formula & symmetry & case & functional & result & measured \\
\hline
Ba$_{3}$Hf$_{2}$O$_{7}$ (barium hafnium oxide) & I4/mmm, no. 139 & - & DD-RSH-CAM with spin-orbit coupling & calculated band gap 6.4 eV & - \\
Ge$_{3}$P$_{4}$ & P-43m, no. 215 & temperature: 300, mass of: P, mass: 72.6 & Boltzmann equation in r2SCAN, with P's mass set to 72.6 & Tr(κ$_{ph}$)/3 at T = 300 K from the phonon Boltzmann equation at the r2SCAN level, with one atomic species assigned a different mass 16.93 W/m-K; lattice thermal conductivity along the most conductive direction at 300 K (BTE, r2SCAN, atomic mass of one element changed) 16.93 W/m-K; lowest directional κ$_{L}$ at 300 K (r2SCAN, phonon BTE, mass of one element altered) 16.93 W/m-K; lattice thermal conductivity anisotropy κ$_{max}$/κ$_{min}$ at 300 K with one element's mass changed (BTE, r2SCAN) 1.00; orientationally averaged lattice thermal conductivity κ$_{l}$ at 300 K with monoisotopic elements and mass substitution on one species (Peierls–Boltzmann equation, r2SCAN) 17.92 W/m-K; mean phonon Γ/ω at 300 K (r2SCAN BTE, atomic mass of one species altered) 0.41 % & - \\
TiTeSe & C2/m, no. 12 & - & r2SCAN+D4 & heat of formation -1.1 eV per atom & - \\
As$_{2}$Te$_{2}$Se & R-3m, no. 166 & - & DFT-HSE06 & calculated band gap 0.8 eV & As2Te2Se (amorphous): optical gap 1.2 eV (absorption gap extrapolated to 0 K) \\